Computed values

At the rev-vdW-DF2 level, the transition state for diffusion of O into the Si-terminated MnP-type RhSi(011) surface (axes b < a < c, 1.3 O atoms/nm², between its most stable site up to 2.15 Å deep and that 2.15 to 4.3 Å deep) shows a largest displacement of a host atom of 0.64 Å and a strain energy of the host lattice of 1.19 eV.